Te + Tl system (two neutral atoms in free space), lowest state found, classical two-body scattering using the repulsive portion of V(R), COM collision energy | scalar-relativistic PBE0 (remark: not checked against measurements) | diffusion cross-section Q⁽¹⁾ at E = 100 eV 5.96 Å² | diffusion cross-section Q⁽¹⁾ at E = 300 eV 3.96 Å² | diffusion cross-section Q⁽¹⁾ at E = 1000 eV 2.32 Å² | diffusion cross-section Q⁽¹⁾ at E = 3000 eV 1.29 Å²
a single Mo adatom on one layer of pseudomorphic Al on Ru(0001) | transition-state theory on RPBE with r2SCAN+rVV10's prefactor (remark: not checked against measurements; functionals disagree on its spin; the added element's arrangement is assumed) | per-path rate constant for hopping in the lowest-barrier direction at 25 °C 2.5e+09 s⁻¹ | per-path rate constant for hopping in the lowest-barrier direction at 100 °C 1e+10 s⁻¹ | per-path rate constant for hopping in the lowest-barrier direction at 250 °C 5.2e+10 s⁻¹ | per-path rate constant for hopping in the lowest-barrier direction at 400 °C 1.3e+11 s⁻¹
beta-Si3N4, substitutional selenium impurity at the nitrogen site (Se_N), charge -3, on the N site with 3 Si at 1.73 to 1.74 Å, atom: Si with 3 N at 1.93 to 2.00 Å, 1 Se at 2.30 Å and 2 Si at 2.47 Å, 1.2 Å from the defect | r2SCAN ΔSCF (remark: such values missed their lab check; the frozen core may make Si's shifts 10 to 20% too large) | ΔBE(Si 2p) vs. defect-free bulk -2.68 eV | initial-state term of ΔE_B(Si 2p) (defective minus perfect crystal) -1.80 eV | final-state term of the Si 2p CLS (referenced to the defect-free bulk) -0.88 eV
SiOCH model surface of methylated a-SiO2 (2.8 Si-CH3/nm², 1.4 OH/nm²), bis(ethylcyclopentadienyl)ruthenium adsorbed on a full inhibitor layer of acetic acid (bound by AcOH + OH* → C2H3O2* + H2O; 0.7 per nm²), 1.45 nm² supercell | transition-state theory on ωB97M-V//r2SCAN+rVV10 (remark: not checked against measurements; one patch of a glass that a learned potential made; the slab may have a lower form; with estimated vibrations) | k_B T² d ln k_des/dT for molecular desorption at 250 °C 0.68 eV | lg(k_des/s⁻¹), molecular desorption, T = 150 °C 10.2 | lg(k_des/s⁻¹), molecular desorption, T = 250 °C 11.7 | lg(k_des/s⁻¹), molecular desorption, T = 350 °C 12.8
aqueous-phase hydrolysis of the Si-O linkage by H3O⁺ in the Si(OH)2F-OSiH3 cluster representing SiO2, no further explicit waters, etchant at 1 mol/L, associative path | ωB97M-V/SMD//B3LYP-D4 (remark: this method missed its lab check; with so few waters the separated reactants lie too high, so the etchant seems too reactive) | E_el(reactant complex) − E_el(separated reactants) -32.9 kJ/mol | ΔE_elec of TS1 (Si–O formation, H transfer) vs. separated reactants 36.2 kJ/mol | electronic energy of the intermediate adduct with respect to the isolated reactants 5.6 kJ/mol | ΔE_elec of the Si–O bond-breaking transition state TS2 vs. separated reactants 45.2 kJ/mol | electronic energy of the product complex relative to the isolated reactants 6.1 kJ/mol
pristine Co(0001), surface Co atom (bonded to 9 Co, and to 2 F of the adsorbate; 0.1 Å above the adsorbate-free surface's top heavy atom) beside reacted XeF2 (split into Xe (with no bond to the surface) and 2 × F (on Co)), surface coverage 1.19 nm⁻² | r2SCAN on r2SCAN+rVV10 geometries (remark: other products may be lower) | atoms-in-molecules (AIM) charge on Co in the ground state 0.36 e | Bader charge on Co in the core-hole state, including the charge of the hole 0.20 e | site-resolved Co spin moment in the electronic ground state 2.03 Bohr magnetons | spin magnetic moment localised on the cobalt site with the core-level vacancy present 0.68 Bohr magnetons
H2/Rh(211) adsorption system | rev-vdW-DF2 (remark: this method missed its lab check) | adsorption energy ΔE_ads (exothermic negative) -0.59 eV
o-HfO2:Zr (Pca2₁, 50% of cations) with the dopants filling successive neighbouring cation planes stacked along [010], σ = 0, Hf16Zr16O64 cell, uniform +P → tetragonal → −P switching | r2SCAN+rVV10 (remark: not checked against measurements) | ferroelectric switching barrier 62.7 meV per formula unit | energy difference between the reversed and initial states at fixed dopant positions 0.0 meV per formula unit | P_sp (half the switching charge along c) 53.6 μC cm⁻²